The neutral O interstitial (O_i) in Cs2TaBr6 (Fm-3m, no. 225) (36-atom cell, from the pure elements) was studied in r2SCAN, where its E_f equals -2.79 eV.
The neutral H interstitial (H_i) in TaIrCoAl (R3m, no. 160) (32-atom cell, from the pure elements) was studied in rev-vdW-DF2 (remark: doubtful: it includes the strain energy of another functional's geometry), where its E_f equals 0.90 eV.